According to r²SCAN, a-La₂O₃/a-SiO₂ interface with a nearby oxygen vacancy (z = 5.8 Å into a-SiO₂ (z = 0 at interface 2), bonding neighbors: 2 Si) (remark: one site in one model; a metastable level in HSE06; includes a wider rearrangement of the stack; not converged with the cell's size; an unsure charge correction; the same calculation in HSE06 missed its lab check) has a thermodynamic charge-state transition energy (+2/+1) measured from the valence band top of amorphous La₂O₃ of 3.47 eV.